Simulation summary

chalcopyrite copper aluminum sulfide
functional: HSE06
formation enthalpy: -1.0 eV atom⁻¹

Be3N4Te [I-42m]
functional: r2SCAN
formation enthalpy: -0.5 eV atom⁻¹

CrSi11O25 [P1]
functional: r2SCAN
formation enthalpy: -2.9 eV atom⁻¹

delafossite copper gallium oxide
functional: r2SCAN
formation enthalpy: -1.5 eV atom⁻¹

zircon-type scandium vanadate
functional: HSE06
formation enthalpy: -3.0 eV atom⁻¹

LiCr₂Mo₃O₁₂ [#2]
functional: HSE06
formation enthalpy: -2.1 eV atom⁻¹

Hf₆NiPd [#200]
functional: r2SCAN
formation enthalpy: -0.1 eV atom⁻¹

Cs₂Zn₃Sn₂S₈ [#5]
functional: r2SCAN
formation enthalpy: -0.9 eV atom⁻¹